First-principles data

Compound, System, Theory, Remark, Result
Ta((CH3)3CN)(CH3NCH2)(N(CH3)2)2 adsorbed on Al-terminated Al3Ta(110), -, rev-vdW-DF2, -, "longest C–N bond in the adsorbed species 1.50 Å; r_max(C–C), adsorbate-internal bonds 1.55 Å"
Sc(CH₃NC(CH₃)NCH₂) surface species on Al₃Sc(111) whose outermost layer consists of Al and Sc atoms, -, rev-vdW-DF2, -, longest C–N bond in the adsorbed species 1.45 Å; internal Sc-C bond length of the adsorbate 2.63 Å; C–C bond distance in the adsorbate 1.50 Å
Cu(dmap)2 adsorbed on Al-terminated θ-CuAl2(001) precovered with 21.9 Cu per nm², "1.83 nm² cell, dmap: 1-dimethylamino-2-propoxide", rev-vdW-DF2, the surface itself rearranges; a bond is so stretched that an adsorbate may be little more than its pieces; the layer has a lower arrangement that the search missed; the layer is metastable, longest C–N bond in the adsorbed species 1.49 Å
Mo(CH₃NCH₂) on the Mo/Si-terminated (110) surface of tetragonal MoSi₂, -, rev-vdW-DF2, -, longest C–N bond in the adsorbed species 1.47 Å